First-principles data

- baddeleyite-type HfO2, complex formed by a missing O atom and a W atom occupying a Hf lattice site, charge -2, spin 1, on the O site with 3 Hf at a mean 2.08 Å, about C1 symmetry, nucleus: Hf with 6 O at 2.07 to 2.40 Å and 1 W at 2.77 Å, 2.77 Å from the atom with the most spin: DD-PBE0 on HSE06 geometries (remark: the ground state is unsure) net spin within the atom's Voronoi cell 0.111 electrons
- 4H-SiC in P63mc, Mg on Si's site next to P on C's site, 4H polytype, charge 0, spin 1/2, on the quasi-cubic site of C and the quasi-cubic site of Si, about Cs symmetry, nucleus: Si with 4 C at 1.85 to 1.89 Å, 1.85 Å from the atom with the most spin, mean of 2 alike: PBEsol on HSE06 geometries net spin within the atom's Voronoi cell 0.006 electrons
- diamond cubic Si, complex formed by a single vacancy and Bi on a lattice site, charge +1, spin 1, about Cs symmetry, nucleus: Si with 4 Si at 2.35 to 2.36 Å, 5.89 Å from the atom with the most spin, mean of 2 alike: r²SCAN on HSE06 geometries (remark: the ground state is unsure) net spin within the atom's Voronoi cell 0.015 electrons